r2SCAN+rVV10 gives initially bare CoSi2(111), ending in a Si-Co-Si trilayer, after adsorbing 16.4 H per nm² (1.10 nm² cell) (remark: from a provisional projection) an initial mean ICOHP of intact Si–Co backbonds, surface Si later bonded to 1 added H of -2.43 eV and an avg. ICOHP (Si–Co back bonds, intact), after modification, surface Si bound to 1 added H of -2.05 eV.